Computed values

r2SCAN run on orthorhombic K₂Se₅ in Cmcm finished: electronic part of the relative permittivity (εel) = 8.35
r2SCAN+rVV10 run on orthorhombic InBF₄ in Cmcm finished: magnetic moment per atom = 0.0 μB/atom